TmNiIn (P-62m) was studied in r2SCAN, where its B0 equals 99 GPa.

Within r2SCAN shifted to the HSE06 gap, Tb2GeNbN5 (Cmc2_1) is found to have a n (E ∥ a, λ = 589 nm) of 3.37, a real part of the refractive index for E ∥ b at 589 nm of 3.13 and a refractive index nc at 589 nm of 3.13.

Ag2ZrBr6 (R-3) was studied in r2SCAN+rVV10, where its nearest-neighbour Zr–Br distance equals 2.65 angstrom and its nearest-neighbour Ag–Br distance equals 2.80 angstrom.

Within r2SCAN, Sr3ScSn2O9 (P-3m1) is found to have an E_f of -2.65 eV per atom.

Sr3Ce2ThP6 (C2/m) was studied in r2SCAN with spin–orbit coupling, where its r2SCAN Eg w/ SOC equals 0.77 eV.

Within r2SCAN, TiMnSi (Pnma) is found to have a modulus of rigidity of 99.3 GPa, a Young's modulus (Y) of 237 GPa, a lateral contraction ratio ν of 0.19, a volumetric mass density of 5.12 g cm⁻³, a bulk modulus under hydrostatic loading of 130 GPa and a universal anisotropy index (5G_V/GR + KV/KR − 6) of 0.28.

CrSnO(BO3) (Pnma) was studied in r2SCAN+U, where its second-order elastic constant C44 equals 92.7 GPa, its second-order elastic constant C55 equals 93.6 GPa and its second-order elastic constant C66 equals 78.1 GPa.

Fe3Rh (P4/mmm) was studied in r2SCAN, where its mean Fe Bader volume equals 11.3 Å3 and its mean Rh Bader volume equals 16.5 Å3.